Calculated properties

AlP (110) [F-43m]/Ta2O5 (100) [C2/c] by r2SCAN+rVV10 → work of separation 0.695 J/m^2, shortest distance across the interface 1.74 Å, potential step due to the interface dipole -0.208 eV